Computed values

formula  case  method  average length of the stretching bonds [Å]  Cartesian force constant of the bonded pair projected onto the bond axis [eV/Å²]
α-cristobalite SiO₂(101) surface with 4.9 single silanol groups per nm²  band of the antisymmetric Hf-Cl stretch of Cl bonded to Hf (one mode per cell) at the reacting site before the step O-HfCl3* + tBuOH → O-HfCl2(OtBu)* + HCl (earlier: HfCl4 binds at O-H and loses Cl as HCl), 1.6 nm² surface cell  r2SCAN+rVV10  2.367  12.0